Li7Fe11O20 (space group C2/m)
functional: r2SCAN+U
incompressibility: 138 GPa

Cu2CdSi2P4 (space group I-4)
functional: r2SCAN+rVV10
ΔHf: -0.1 eV atom⁻¹

La3Bi5O8I4Cl4 (space group Pmm2)
functional: DD-RSH-CAM with spin-orbit coupling
calculated band gap: 2.4 eV

Zr2Ti2C3 (space group C2/m)
functional: DFT-r2SCAN
modulus of elasticity in shear: 140 GPa
tensile modulus: 336 GPa

Al2N3H3 (space group Cmc21)
functional: DFT-r2SCAN
density: 2.33 g/cm3
ΔE vs. competing phases: 34 meV per atom
cohesive energy per atom: 4.52 eV atom⁻¹

Cs8Mg3Cd9Te4S12(001) surface (space group Pc)
functional: r2SCAN+rVV10
remark: may be polar
surface energy: 0.4 J m⁻²

Ti5C4Bi (space group P63/mmc)
functional: DFT-r2SCAN
remark: with spin-orbit coupling
ΔE vs. competing phases: 73 meV per atom

Cs3Pt2Se4 (space group C2/c)
functional: DFT-PBEsol
modulus of elasticity in shear: 8 GPa
tensile modulus: 20 GPa

LiInHf2S6 (space group I41/amd), (110) surface
functional: r2SCAN+rVV10
surface energy: 0.7 J m⁻²

Cd5Se4S(10-10) surface (space group P3m1)
functional: r2SCAN+rVV10
depth of the conduction band minimum below the vacuum level in semilocal DFT: 4.89 eV
ionization potential (semilocal DFT): 6.01 eV

cubic hafnium(IV) nitride (space group I-43d), neutral Va_N center
functional: DFT-r2SCAN
M_tot(with vacancy) − M_tot(pristine): 0.00 Bohr magnetons

Ni3PtO8 (space group P4332)
functional: r2SCAN+U
ΔHf: -0.7 eV atom⁻¹

Pt27Cu5 (space group P4/mmm)
functional: DFT-r2SCAN
net magnetic moment μ: 0.0 μ_B/atom

Ta2FeRu3Al2 (space group P-4m2)
functional: DFT-r2SCAN
mean atomic volume: 14 A^3/atom

half-Heusler FeTiTe
functional: DD-r2SCANH with spin-orbit coupling
calculated band gap: 1.6 eV

La8LuSc7SbAsSe12S8Br2(001) surface (space group P1)
functional: DFT-r2SCAN
surface energy: 0.6 J m⁻²